First-principles data

| compound | symmetry | theory | result | measured |
|---|---|---|---|---|
| V3Ni5Sb5 | C2 | r2SCAN shifted to the HSE06 gap | refractive index n (λ → ∞) 4.89; clamped-ion dielectric permittivity ε(∞) 23.9; index of refraction n for 589 nm light 4.67; birefringence in the long-wavelength limit 0.078; birefringence at 589 nm 0.825; lowest photon energy with direct absorption coefficient α_dir ≥ 1 μm⁻¹ 1.01 eV | - |
| MgSrRaP2 | Cmc21 | r2SCAN+rVV10 shifted to the HSE06 gap | refractive index n (λ → ∞) 2.70; clamped-ion dielectric permittivity ε(∞) 7.30; index of refraction n for 589 nm light 3.14; birefringence in the long-wavelength limit 0.043; birefringence at 589 nm 0.099; lowest photon energy with direct absorption coefficient α_dir ≥ 1 μm⁻¹ 1.90 eV | - |
| InK2Rb3Cl6 | C2/m | r2SCAN+rVV10 shifted to the HSE06 gap | refractive index n (λ → ∞) 1.66; clamped-ion dielectric permittivity ε(∞) 2.76; index of refraction n for 589 nm light 1.70; birefringence in the long-wavelength limit 0.003; birefringence at 589 nm 0.002; Abbe number 26 | - |
| EuFrI3 | Cmcm | r2SCAN+rVV10 shifted to the HSE06 gap | refractive index n (λ → ∞) 1.82; clamped-ion dielectric permittivity ε(∞) 3.32; index of refraction n for 589 nm light 1.86; birefringence in the long-wavelength limit 0.023; birefringence at 589 nm 0.033; Abbe number 24 | - |
| Mo2ZnBaO8 | P-3m1 | r2SCAN shifted to the HSE06 gap | refractive index n (λ → ∞) 1.89; clamped-ion dielectric permittivity ε(∞) 3.56; index of refraction n for 589 nm light 1.92; birefringence in the long-wavelength limit 0.014; birefringence at 589 nm 0.017; Abbe number 33 | - |
| magnesium metatitanate | I4/mcm | r2SCAN shifted to the HSE06 gap | refractive index n (λ → ∞) 2.22; clamped-ion dielectric permittivity ε(∞) 4.94; index of refraction n for 589 nm light 2.31; birefringence in the long-wavelength limit 0.003; birefringence at 589 nm 0.010; Abbe number 19 | MgTiO3 (geikielite (hexagonal), R-3): refractive index = 2.19 (mean index) |
| ReRb2Br5F | I4mm | r2SCAN+rVV10 shifted to the HSE06 gap | refractive index n (λ → ∞) 1.88; clamped-ion dielectric permittivity ε(∞) 3.53; index of refraction n for 589 nm light 1.94; birefringence in the long-wavelength limit 0.110; birefringence at 589 nm 0.137; Abbe number 15 | - |
| GeAt2 | R-3m | r2SCAN shifted to the HSE06 gap + spin-orbit coupling | refractive index n (λ → ∞) 3.36; clamped-ion dielectric permittivity ε(∞) 11.3; index of refraction n for 589 nm light 4.19; birefringence in the long-wavelength limit 0.371; birefringence at 589 nm 0.795; lowest photon energy with direct absorption coefficient α_dir ≥ 1 μm⁻¹ 1.32 eV | - |
| Ni2SbO3 | P-1 | r2SCAN+U shifted to the HSE06 gap | refractive index n (λ → ∞) 2.59; clamped-ion dielectric permittivity ε(∞) 6.72; index of refraction n for 589 nm light 3.07; birefringence in the long-wavelength limit 0.440; birefringence at 589 nm 0.676; lowest photon energy with direct absorption coefficient α_dir ≥ 1 μm⁻¹ 1.65 eV | - |
| Be2RaH6 | C2/c | r2SCAN shifted to the HSE06 gap | refractive index n (λ → ∞) 1.88; clamped-ion dielectric permittivity ε(∞) 3.53; index of refraction n for 589 nm light 1.92; birefringence in the long-wavelength limit 0.069; birefringence at 589 nm 0.075; Abbe number 28 | - |
| SrO2 | I4/mmm | r2SCAN shifted to the HSE06 gap | refractive index n (λ → ∞) 1.75; clamped-ion dielectric permittivity ε(∞) 3.05; index of refraction n for 589 nm light 1.77; birefringence in the long-wavelength limit 0.162; birefringence at 589 nm 0.169; Abbe number 56 | - |
| MnRbCsF6 | F-43m | r2SCAN+U shifted to the HSE06 gap | refractive index n (λ → ∞) 1.52; clamped-ion dielectric permittivity ε(∞) 2.31; index of refraction n for 589 nm light 1.53; Abbe number 48; lowest photon energy with direct absorption coefficient α_dir ≥ 1 μm⁻¹ 6.31 eV; computed excess of the optical onset over the energy gap 0.73 eV | - |